{"compound": "TaNbSiTe4", "space_group": "P21/c", "method": "HSE06 hybrid DFT", "calculated direct band gap [eV]": 0.58}
{"compound": "Ni2BeSi2", "space_group": "P-3m1", "method": "DFT (PBEsol)", "heat of formation [eV/atom]": -0.54}